According to PBEsol ΔSCF on r2SCAN+rVV10 geometries, an O atom (bonded to H and C, and to Ga of the surface; donating an H bond to O) of intact adsorbed hexafluoroacetylacetone (enol) on clean surface of InGaZnO4 in the amorphous phase (coverage 0.86 per nm²) (remark: not checked against measurements; one small patch, and a learned potential made the glass; at best metastable, as a reacted form is lower; a bond of the surface opens) has a core-level O 1s binding-energy shift (relative to O bonded to H and C in gaseous Hhfac) of -1.44 eV.